{"compound": "shorted capacitor of polar (Pca21) Hf0.5Zr0.5O2 (001) on Ti-ended TiN(111) and under Nb-ended NbN(111)", "system": "8 cation planes thick, ordered alloy, rock-salt TiN and rock-salt NbN strained to fit the film, abrupt single-domain model, polarization counted from cubic fluorite, polarized away from the top interface, at the interface that the polarization points toward", "method": "r²SCAN+rVV10", "remark": "not checked against measurements; an electrode reconstructed; the film became distorted at an interface; the film reconstructed here", "N_contacts/A for Zr(film)–Ti(electrode) [per nm²]": 13.9, "d_min(Zr_film–Ti_electrode) [Å]": 2.88, "average Zr(film)–Ti(electrode) contact distance [Å]": 3.37}